1. Cs$_3$RbSr$_4$Sb$_4$ [I4mm]: PBEsol calculated band gap 1.23 eV
2. MnNi$_5$, (10-10) film, approximately 7 Å in thickness, {11-20}-oriented in the parent hexagonal frame, platinum in place of the outermost nickel: BLYP calculated band gap 0.00 eV